Simulation summary

According to r2SCAN meta-GGA, monoclinic Ga2Li2S3Se (C2) ([001]–[010] shear strain: +6.75%) has an εs of 8.
At the r2SCAN+D3(BJ)-ATM level, KNaGe2H6 (Pm) shows an εs of 10.
At the GGA-PBEsol level, rhombohedral BiF6Ga (R-3) shows an εs of 10.
As measured, unstrained Ga2O3 (β, monoclinic, C2/m) has a static permittivity of 10. According to GGA-PBEsol, β-Ga2O3 (C2/m) (+1% biaxial strain in the (001) plane) has an εs of 12.
According to r2SCAN meta-GGA, monoclinic Ba6S2Se3Te (C2/m) has an εs of 14.
At the r2SCAN+D3(BJ)-ATM level, cubic CaIn4O8Sr (F-43m) (lattice fixed to that of SrCaSc4O8) shows an εs of 8.
Experimentally, unstrained Ba2LaO6Ta (phase not stated) has a static permittivity of 37.1 (ceramic, microwave frequency). According to r2SCAN+D3(BJ), monoclinic Ba2LaO6Ta (C2/m) (under biaxial strain of -2% in the (001) plane) has an εs of 31.
At the GGA-PBEsol level, monoclinic AsNaS2 (C2/c) (remark: doubtful) shows an εs of 34.